Computed values

When Mo((CH3)3CN)(N(CH3)2)2* → Mo(N(CH3)2)2* + (CH3)3CN* at the Si-terminated Mo5Si3(110) surface is calculated with harmonic transition-state theory on optB88-vdW//rev-vdW-DF2 (remark: the same calculation in rev-vdW-DF2 missed its lab check on barriers; no saddle was found on the path), the log10 of the forward rate constant in s⁻¹ (200 °C) is 9.1, the log10 of the forward rate constant in s⁻¹ (300 °C) is 10.0, the log10 of the forward rate constant in s⁻¹ (400 °C) is 10.5 and the log10 of the backward rate constant in s⁻¹ (300 °C, per site at unit coverages) is 1.2.
We ran rev-vdW-DF2 on the band of the Ge-B stretch of BH2 bonded to Ge and Si (mixed with the twist of BH2 bonded to Ge and Si; one mode per cell) at the reacting site after the step BH3(g) + H* → BH2* + H2(g) (at a surface Ge atom next to Si) on Si(001)(2×1)-H (2.4 nm² cell) (remark: the product may have lower forms) and found that its mean length of the stretching bonds is 1.979 Å.
When water attack on cluster-modeled SiO2 (Si(OH)F2-OSiH3) with Si-O bond rupture in aqueous solution (6 further explicit waters, in pure water, associative path) is calculated with ωB97M-V/SMD//B3LYP-D4 (remark: this method missed its lab check), the Gibbs energy of the reactant complex relative to the separated reactants (25 °C) is 17.2 kJ/mol, the Gibbs energy of the first transition state relative to the separated reactants (Si-O forms, 25 °C) is 26.7 kJ/mol, the Gibbs energy of the first intermediate relative to the separated reactants (adduct, 25 °C) is 19.2 kJ/mol, the Gibbs energy of the second transition state relative to the separated reactants (H transfer, 25 °C) is 20.6 kJ/mol, the Gibbs energy of the second intermediate relative to the separated reactants (adduct, 25 °C) is 15.7 kJ/mol and the Gibbs energy of the third transition state relative to the separated reactants (Si-O breaks and H transfer, 25 °C) is 33.0 kJ/mol.
We ran RPBE on r2SCAN geometries on Zn migration by the interstitial mechanism in ZrB2 (space group P6/mmm) (remark: not checked against measurements) and found that its migration barrier (along [001]) is 3.42 eV, its upper bound on the migration barrier (in all three dimensions) is 3.52 eV, its energy of the true interstitial above the lowest form, where it takes a host atom's site is 3.28 eV and its migration barrier as a true interstitial, never resting on a host atom's site is 0.24 eV.
We ran GGA-PBEsol on Pt_6 on clean rutile TiO2(110) (unreacted with the surface) (remark: the same calculation in r2SCAN+rVV10 missed its lab check; depends on the slab's thickness) and found that its energy of the heaped or upright form less the flat-lying form is 0.03 eV.
When the band of the umbrella of CH3 bonded to Si (3 modes per cell) at the reacting site after the step SiMe3(NMe2) → SiMe3* + NMe2* on Mo(110) covered by half a monolayer of O in 3-fold hollow sites with (2×1) periodicity (1.1 nm² cell) is calculated with GGA-PBEsol (remark: such values missed their lab check in r2SCAN+rVV10; the product may have lower forms), the harmonic wavenumber (intensity-weighted mean) is 1213 cm-1.
We ran r2SCAN with half a core hole on the O atom (of those within 4 Å) whose 1s level changes most at an O vacancy (charge 0) in amorphous mixed oxide of indium, gallium and zinc in the atomic proportions 1:3:6 (remark: such values missed their lab check; a learned potential made the glass; some sites may ionize in a larger cell; some sites include a lasting rearrangement of the glass) and found that its shift of the onset of the O K-edge absorption (relative to the same atom without the defect, mean over the 9 sites where it's bonded to 1 Ga and 3 Zn) is -0.43 eV, its shift of the onset of the O K-edge absorption (relative to the same atom without the defect, mean over the 5 sites where it's bonded to 1 In, 1 Ga and 2 Zn) is -0.30 eV, its shift of the onset of the O K-edge absorption (relative to the same atom without the defect, mean over the 3 sites where it's bonded to 1 In and 3 Zn) is -0.46 eV, its shift of the centroid of the O K-edge absorption (relative to the same atom without the defect, mean over 33 sites) is -0.13 eV, its shift of the centroid of the O K-edge absorption (relative to the same atom without the defect, lowest of 33 sites) is -0.53 eV and its shift of the centroid of the O K-edge absorption (relative to the same atom without the defect, highest of 33 sites) is 0.15 eV.
When monoclinic ZrO2 (P21/c) with uncompensated O vacancies on 1.56% of O sites (clamped to the polar phase's (001) plane at +2% biaxial strain, in its own lowest orientation, Zr32O63 cell) is calculated with HSE06 on r2SCAN+rVV10 geometries (remark: not checked against measurements), the calculated band gap (counting any defect levels) is 2.25 eV.
When a defect pair of substitutional carbon on the oxygen site and copper in an interstitial position in alpha-Al2O3 (space group R-3c) (charge +1, spin 1, about C1 symmetry, nucleus: Al with 5 O at 1.84 to 2.10 Å and 1 C at 1.97 Å, 1.97 Å from the atom with the most spin) is calculated with HSE (remark: the isotropic part lacks core polarization), the principal ²⁷Al hyperfine value (smallest in size) is 10.8 MHz, the principal ²⁷Al hyperfine value (middle in size) is 11.8 MHz and the principal ²⁷Al hyperfine value (largest in size) is 21.6 MHz.
When interstitial H in amorphous In-Ga-Zn oxide (In:Ga:Zn = 3:1:2) (168-atom sample no. 3) is calculated with HSE06 + transition-state theory with r2SCAN prefactors (remark: a learned potential made the glass; the activation energy is too high, to judge by measurements; corrected for the glass's own relaxation), the activation energy of the defect's diffusivity (charge +1, 100 to 400 °C) is 1.27 eV and the log10 of the diffusivity's Arrhenius prefactor in cm²/s (charge +1, 100 to 400 °C) is -1.1.
We ran HSE06-D3(BJ) on r2SCAN+rVV10 geometries on monolayer HfS2 on a polar monolayer of CuBiP2S6 (√3×√3 on 1×1 cells, rotated by 30°, the polar layer strained to fit, as the polar layer's dipole switches from away from HfS2 to toward it) (remark: not checked against measurements) and found that its change in the electrostatic potential step (vacuum above minus below) is 0.653 V.
When the reaction SiH2Cl2* → SiHCl2* + H* on Si-terminated CoSi2(111) precovered with 3.4 (EtCp) per nm² (1.49 nm² cell) is calculated with harmonic transition-state theory on optB88-vdW//rev-vdW-DF2 (remark: the same calculation in rev-vdW-DF2 missed its lab check on clean surfaces' barriers; the layer has a lower arrangement that the search missed; the barrier may be too high, as the path starts above the reactants' lowest state; DFT didn't follow the whole path), the log10 of the forward rate constant in s⁻¹ (200 °C) is 4.1, the log10 of the forward rate constant in s⁻¹ (300 °C) is 5.3, the log10 of the forward rate constant in s⁻¹ (400 °C) is 6.2 and the log10 of the reaction probability per collision from the gas (300 °C, if the layer doesn't block it) is -6.3.
We ran r2SCAN+rVV10//rev-vdW-DF2 on Zn(C2H5)–acac bond cleavage in Zn(C2H5)(acac)*, leaving Zn(C2H5)* and acac*, on Pt(111) (acac: acetylacetonate) (remark: the same calculation in rev-vdW-DF2 missed its lab check) and found that its energy of the transition state relative to the gas-phase reactant is -2.33 eV.
We ran HISS on a Si dangling bond (backed by three O) with added Cl near the interface of SiO2 on Si0.5Ge0.5(001) strained to Si (3.2 Å into the amorphous SiO2 from interface 2) (remark: one site in one model; the site was built around H, so may be tight; a lower structure may be missing; not checked against measurements) and found that its binding energy (positive if bound) relative to a free Cl atom (charge 0 before and after) is 4.96 eV, its binding energy (positive if bound) relative to a free Cl atom (Fermi level at the VBM of Si0.5Ge0.5) is 4.96 eV, its binding energy (positive if bound) relative to a free Cl atom (Fermi level at mid-gap of Si0.5Ge0.5) is 4.96 eV and its binding energy (positive if bound) relative to a free Cl atom (Fermi level at the CBM of Si0.5Ge0.5) is 4.96 eV.
We ran r²SCAN on Fe on Hf's site in HfO2 (space group Pca21) (remark: this charge state isn't settled) and found that its distance from the Fe atom to its nearest neighbour, O (charge -4) is 1.90 Å and its displacement of the Fe atom from the lattice site (charge -4) is 1.12 Å.
We ran ωB97M-V/C-PCM//B3LYP-D4 on Si–O bond cleavage in Si(OSiH3)(OH)2-OSiH3 (a cluster model of SiO2) by HF2⁻ in aqueous solution (no further explicit waters, etchant at 1 mol/L, associative path) (remark: this method missed its lab check; with so few waters the barrier may be far off) and found that its Gibbs energy barrier at 25 °C (largest rise from the reactants or any minimum reached first) is 38.0 kJ/mol and its log10 of the Eyring rate per bond in s⁻¹ (25 °C, 1 mol/L of etchant) is 6.1.
We ran r²SCAN on an extra Ag atom in amorphous SiBCN with 8% H (Fermi level at mid-gap) (remark: not checked against measurements; the glass is a bond-switching model; no lower charge was tried; the guest binds to a flaw of the glass in some cells) and found that its most stable charge state is -1 e.
When Al0.75Sc0.25N:Si,C (rock salt, Si cation fraction 4.17%, C anion fraction 4.17%) (stress-free, one quasi-random Al34Sc12Si2C2N46 cell) is calculated with GGA-PBEsol (remark: the same calculation in r2SCAN+rVV10 missed its lab check), the energy relative to the wurtzite phase is 119.8 meV per formula unit.
We ran TASK on P on C's site near the interface of SiO2 on 4H-SiC(11-20) (2.1 Å into the 4H-SiC from interface 1) (remark: one site in one model; the same calculation in HSE06 missed its lab check) and found that its transition level above valence band of 4H-SiC (+1/0) is 1.01 eV and its transition level above valence band of 4H-SiC (0/-1) is 1.99 eV.
We ran HSE on a defect pair of substitutional boron on the gallium site and substitutional indium on the gallium site in wurtzite GaN (space group P63mc) (charge +1, spin 1/2, about C1 symmetry, nucleus: Ga with 4 N at 1.93 to 1.95 Å, 1.93 Å from the atom with the most spin, the higher in isotropic coupling's size of 2 such) (remark: the isotropic part lacks core polarization) and found that its isotropic ⁶⁹Ga hyperfine coupling a is -98.8 MHz and its axial ⁶⁹Ga hyperfine coupling b (A∥ = a + 2b) is -0.62 MHz.
We ran r2SCAN-D4//rev-vdW-DF2 on solid Fe(C8H18N)2 (C8H18N has SMILES CC(C)(C)[N-]C(C)(C)C) (molecular crystal, space group P212121, 4 formula units per primitive cell) (remark: the same calculation in rev-vdW-DF2 missed its lab check on differences between like compounds) and found that its static sublimation energy (no vibrations) is 101.8 kJ/mol and its sublimation enthalpy at 298 K (estimated as the static energy minus 2RT) is 96.9 kJ/mol.
We ran r2SCAN+rVV10 on a surface Ir atom (bonded to 9 Ir, and to Ti and I of the adsorbate; 1.2 Å below the adsorbate-free surface's top heavy atom; one of 2 alike) beside intact adsorbed TiI4 on Ir(111), with a quarter layer of O in fcc hollows (2×2) (coverage 0.98 per nm²) (remark: at best metastable, as a reacted form is lower; a bond of the surface opens) and found that its shortest bond length Ir-Ir is 2.63 Å, its longest bond length Ir-Ir is 2.77 Å, its bond length Ir-Ti (to the adsorbate) is 2.83 Å and its bond length Ir-I (to the adsorbate) is 2.96 Å.
We ran PBEsol on r2SCAN geometries on Mg impurity in trigonal Nb2N (space group P-31m) (rich limits set by the pure elements or spontaneous vacancies, ignoring other compounds) (remark: the same calculation in r2SCAN missed its lab check) and found that its equilibrium activation energy of diffusion by Nb vacancies, from its most stable site (Nb-rich) is 6.43 eV and its equilibrium activation energy of diffusion by Nb vacancies, from its most stable site (N-rich) is 4.82 eV.
When a defect pair of silicon on the hafnium site and silicon on the hafnium site in zircon-type HfSiO4 (charge +3, spin 3/2, about C1 symmetry, nucleus: O with 1 Si at 1.64 Å and 2 Hf at 2.15 to 2.22 Å, 4.43 Å from the atom with the most spin) is calculated with HSE, the principal ¹⁷O hyperfine value (smallest in size) is -0.03 MHz, the principal ¹⁷O hyperfine value (middle in size) is -0.13 MHz, the principal ¹⁷O hyperfine value (largest in size) is -11.6 MHz and the core-polarization part of the isotropic ¹⁷O hyperfine coupling is 3.09 MHz.